Calculated properties

tetragonal AuVTi$_{2}$ [P4$_{2}$/mmc], neutral antisite vanadium on the titanium sublattice, 32-atom simulation cell, with respect to the elemental phases | DFT (r2SCAN) | E$_{f}$ 0.4 eV
rhombohedral GaCoB$_{2}$O$_{6}$ [R$\bar{3}$], neutral oxygen monovacancy, 40-atom simulation cell, with respect to the elemental phases | DFT (PBEsol) (remark: doubtful) | E$_{f}$ 5.1 eV
trigonal Ti$_{5}$ZrC$_{6}$ [P$\bar{3}$m1], neutral carbon monovacancy (site 2 of 3), 48-atom simulation cell, with respect to the elemental phases | hybrid DFT (HSE06) (remark: doubtful: it includes the strain energy of another functional's geometry) | E$_{f}$ 1.0 eV
BaSrSe₂O₆ [R3̄], neutral hydrogen interstitial, 30-atom cell, from the pure elements | DFT (PBEsol) | E$_{f}$ 0.5 eV
GaNiFe$_{2}$ inverse Heusler alloy, neutral iron monovacancy (next to 4 Fe and 4 Ni), 32-atom simulation cell, with respect to the elemental phases | DFT (r2SCAN) | E$_{f}$ 1.2 eV
tetragonal AuSr$_{2}$ [I4/mcm], neutral gold monovacancy, supercell size: 24 atoms, chemical potential limit: Au-rich | hybrid DFT (HSE06) (remark: doubtful: it includes the strain energy of another functional's geometry) | E$_{f}$ 1.6 eV
monoclinic GaIn$_{3}$Te$_{2}$Se$_{2}$ [Pm], neutral indium monovacancy (next to 1 Ga, 1 Se and 2 Te), 32-atom simulation cell, with respect to the elemental phases | SevenNet-l3i5+D3(BJ) (machine-learned potential) | E$_{f}$ 1.5 eV
rhombohedral In$_{8}$PAs$_{3}$Sb$_{4}$ [R3m], neutral antisite antimony on the arsenic sublattice (site 2 of 3), 48-atom simulation cell, with respect to the elemental phases | DFT (PBEsol) | E$_{f}$ 0.2 eV
monoclinic Ti$_{7}$CN$_{6}$ [C2/m], neutral titanium monovacancy (site 1 of 4), 42-atom simulation cell, with respect to the elemental phases | DFT (LDA) (remark: doubtful: it includes the strain energy of another functional's geometry) | E$_{f}$ 5.3 eV
cubic ZnCuScMg [F$\bar{4}$3m], neutral antisite zinc on the copper sublattice, 32-atom simulation cell, with respect to the elemental phases | DFT (PBEsol) | E$_{f}$ -0.2 eV
triclinic Pd$_{4}$TiZrHfAs$_{4}$ [P1], neutral interstitial zirconium, 33-atom simulation cell, with respect to the elemental phases | DFT (PBEsol) | E$_{f}$ -1.8 eV
hexagonal Cu$_{5}$Mg [P6/mmm], neutral magnesium monovacancy, supercell size: 36 atoms, chemical potential limit: Cu-rich | PET-OMAD-S (machine-learned potential) | E$_{f}$ 2.2 eV
monoclinic MoNbZr$_{6}$C$_{8}$ [C2/m], neutral carbon monovacancy (site 2 of 4), 48-atom simulation cell, with respect to the elemental phases | r2SCAN+SOC (remark: doubtful: it includes the strain energy of another functional's geometry) | E$_{f}$ 1.0 eV
Hf3TiSe8 [P-3m1], neutral Hf vacancy (site 2 of 2), 36-atom cell, from the pure elements | PET-OMAD-S+D3(BJ) (machine-learned potential) | E$_{f}$ 6.9 eV
monoclinic AlGaS$_{2}$Se [Cm], neutral antisite gallium on the aluminum sublattice, 30-atom simulation cell, with respect to the elemental phases | hybrid DFT (HSE06) (remark: doubtful: it includes the strain energy of another functional's geometry) | E$_{f}$ 0.9 eV
tetragonal NbTaTi$_{2}$C$_{4}$ [I4/mmm], neutral carbon monovacancy (next to 1 Nb, 1 Ta and 4 Ti), 32-atom simulation cell, with respect to the elemental phases | DFT (PBEsol) | E$_{f}$ 0.6 eV
tetragonal Bi$_{3}$Pd$_{12}$Zr [P4/mmm], neutral palladium monovacancy (site 3 of 5), 32-atom simulation cell, with respect to the elemental phases | DFT (r2SCAN) | E$_{f}$ 0.8 eV
FrY2F7 [Cmmm], neutral F vacancy (site 3 of 3), 30-atom cell, from the pure elements | hybrid DFT (HSE06) (remark: doubtful: it includes the strain energy of another functional's geometry) | E$_{f}$ 6.6 eV
CsSnSb [C2/m], neutral Cs vacancy, 36-atom cell, from the pure elements | r2SCAN+SOC (remark: doubtful: it includes the strain energy of another functional's geometry) | E$_{f}$ 1.7 eV
Rh2Pd [P-3m1], neutral B interstitial, 27-atom cell, Pd-rich | r2SCAN+SOC (remark: doubtful: it includes the strain energy of another functional's geometry) | E$_{f}$ -0.4 eV
Mg4CdZnSe6 [P2/m], neutral Se vacancy (site 2 of 4), 48-atom cell, from the pure elements | hybrid DFT (HSE06) (remark: doubtful: it includes the strain energy of another functional's geometry) | E$_{f}$ 2.6 eV
cubic Zn$_{2}$Hg$_{2}$OF$_{6}$ [Fd$\bar{3}$m], neutral oxygen monovacancy, 44-atom simulation cell, with respect to the elemental phases | SevenNet-l3i5 (machine-learned potential) | E$_{f}$ 2.0 eV
tetragonal WTi$_{2}$Ge$_{2}$ [P4/mbm], neutral interstitial hydrogen, 30-atom simulation cell, with respect to the elemental phases | r2SCAN+SOC (remark: doubtful: it includes the strain energy of another functional's geometry) | E$_{f}$ -0.3 eV
hexagonal Zn$_{2}$Ir$_{3}$La [P6/mmm], neutral interstitial boron, 36-atom simulation cell, with respect to the elemental phases | PET-MAD-S 1.6 (machine-learned potential) | E$_{f}$ -0.2 eV
Al2SSe2 [Imm2], neutral Se vacancy, 45-atom cell, from the pure elements | hybrid DFT (HSE06) | E$_{f}$ 3.9 eV
monoclinic Al$_{2}$Ga$_{2}$In$_{3}$Sb$_{7}$ [Cm], neutral antimony monovacancy (site 5 of 7), 42-atom simulation cell, with respect to the elemental phases | PBEsol+D3(BJ) (remark: doubtful: it includes the strain energy of another functional's geometry) | E$_{f}$ 2.4 eV
tetragonal LiYF$_{4}$ (lithium yttrium fluoride) [I4$_{1}$/a], neutral antisite yttrium on the lithium sublattice, 24-atom simulation cell, with respect to the elemental phases | hybrid DFT (HSE06) | E$_{f}$ 3.7 eV
orthorhombic AgKCsSb [Ama2], neutral interstitial copper, 32-atom simulation cell, with respect to the elemental phases | MACE-MPA-0+D3(BJ) (machine-learned potential) | E$_{f}$ 1.3 eV
orthorhombic Si$_{3}$CGe$_{2}$ [C222$_{1}$], neutral antisite carbon on the silicon sublattice (next to 1 C), 24-atom simulation cell, with respect to the elemental phases | DFT (LDA) (remark: doubtful: it includes the strain energy of another functional's geometry) | E$_{f}$ 2.9 eV
rhombohedral Y$_{4}$CaSrS$_{8}$ [R3m], neutral yttrium monovacancy (4-fold site), 28-atom simulation cell, with respect to the elemental phases | r2SCAN+rVV10 (remark: doubtful: the cells may differ in a second way, such as a distortion that only some of them made, so their differences needn't come from the stated change) | E$_{f}$ 8.2 eV
monoclinic CuNiRu$_{2}$ [P2/m], neutral copper monovacancy, 32-atom simulation cell, with respect to the elemental phases | MACE-MPA-0 (machine-learned potential) | E$_{f}$ 1.5 eV
monoclinic Zr$_{7}$C$_{2}$N$_{5}$ [C2/m], neutral zirconium monovacancy (site 3 of 4), 42-atom simulation cell, with respect to the elemental phases | SevenNet-l3i5 (machine-learned potential) | E$_{f}$ 5.1 eV